We ran LDA on monoclinic (P21/c) ZrO2 with Gd on 12.5% and Ce on 6.25% of cation sites and compensating vacancies on 3.12% of O sites (relaxed lattice parameters and positions (zero stress), one Zr26Gd4Ce2O62 SQS, no configurational averaging) (remark: not checked against measurements) and found that its orientationally averaged ε∞ is 5.24.
When the gas-phase ligand exchange CuCl + SiH3N(CH3)2 → Cu(N(CH3)2) + SiH3Cl is calculated with PBE0-D3(BJ)//ωB97X-D3(BJ) (remark: not checked against measurements), the reaction enthalpy ΔHr (298 K) is 104.0 kJ mol⁻¹.
We ran r2SCAN+rVV10 on polar o-ZrO2 with 6.25% of the cations replaced by Ce ((111) thin film under 0% biaxial strain, one quasirandom Zr30Ce2O64 supercell) and found that its cell volume normalized per cation site is 34.41 Å³, its mean polar off-site displacement of the anion sublattice from fluorite is 0.277 angstrom and its σ∥ (mean in-plane stress, tensile positive) is 0.2 GPa.
We ran BEEF-vdW on rev-vdW-DF2 geometries on an ordered monolayer of the thiol C12H10S (R-SH → RS* + ½ H2, R = biphenyl-4-yl) on bare Ag(111) (3.97 molecules per nm², 2 per cell) (remark: not checked against measurements; without the metal adatoms that real thiolates bind) and found that its energy of reaction per attached molecule starting from the unfunctionalised substrate and the gas (negative if downhill) is -0.78 eV.